- monoclinic AgZn4Ga5 (C2/m): r2SCAN zz component of the Ag electric-field-gradient tensor in its principal axis system 4.71 ×10²¹ V/m², Ag quadrupolar asymmetry parameter η_Q 0.91
- orthorhombic RbLiCmO3 (Cmcm): r2SCAN zz component of the Rb electric-field-gradient tensor in its principal axis system 5.09 ×10²¹ V/m², Rb quadrupolar asymmetry parameter η_Q 0.20, magnitude of C_Q(Rb) 16.4 MHz, max. NQR freq. (Rb) 8.27 MHz, zz component of the Li electric-field-gradient tensor in its principal axis system 0.13 ×10²¹ V/m², Li quadrupolar asymmetry parameter η_Q 0.17
- ScAlV2O6 (P1): r2SCAN+U zz component of the Sc electric-field-gradient tensor in its principal axis system 2.07 ×10²¹ V/m², Sc quadrupolar asymmetry parameter η_Q 0.09, magnitude of C_Q(Sc) 11.0 MHz, max. NQR freq. (Sc) 2.35 MHz, zz component of the Al electric-field-gradient tensor in its principal axis system 0.60 ×10²¹ V/m², Al quadrupolar asymmetry parameter η_Q 0.40
- tetragonal La2Cu3AuSn4 (P-4m2): r2SCAN zz component of the La electric-field-gradient tensor in its principal axis system 2.98 ×10²¹ V/m², La quadrupolar asymmetry parameter η_Q 0.06, magnitude of C_Q(La) 14.9 MHz, max. NQR freq. (La) 3.18 MHz
- orthorhombic La7Co2In2 (Cmmm): r2SCAN zz component of the Co electric-field-gradient tensor in its principal axis system -6.80 ×10²¹ V/m², Co quadrupolar asymmetry parameter η_Q 0.82, magnitude of C_Q(Co) 69.1 MHz, max. NQR freq. (Co) 13.8 MHz, zz component of the In electric-field-gradient tensor in its principal axis system 6.09 ×10²¹ V/m², In quadrupolar asymmetry parameter η_Q 0.28
- orthorhombic CuGa4 (Cmmm): r2SCAN zz component of the Cu electric-field-gradient tensor in its principal axis system 0.35 ×10²¹ V/m², Cu quadrupolar asymmetry parameter η_Q 0.48, magnitude of C_Q(Cu) 1.88 MHz, max. NQR freq. (Cu) 0.974 MHz, zz component of the Ga electric-field-gradient tensor in its principal axis system -3.58 ×10²¹ V/m², Ga quadrupolar asymmetry parameter η_Q 0.43
- trigonal NdAl2Ge2 (P-3m1): r2SCAN zz component of the Al electric-field-gradient tensor in its principal axis system -0.33 ×10²¹ V/m², Al quadrupolar asymmetry parameter η_Q 0.00, magnitude of C_Q(Al) 1.18 MHz, max. NQR freq. (Al) 0.354 MHz, zz component of the Ge electric-field-gradient tensor in its principal axis system -2.07 ×10²¹ V/m², Ge quadrupolar asymmetry parameter η_Q 0.00
- trigonal LiAgPbCl6 (P-31c): r2SCAN+rVV10 zz component of the Pb electric-field-gradient tensor in its principal axis system 1.63 ×10²¹ V/m², Pb quadrupolar asymmetry parameter η_Q 0.00, zz component of the Cl electric-field-gradient tensor in its principal axis system 18.3 ×10²¹ V/m², Cl quadrupolar asymmetry parameter η_Q 0.46, magnitude of C_Q(Cl) 36.1 MHz, max. NQR freq. (Cl) 18.7 MHz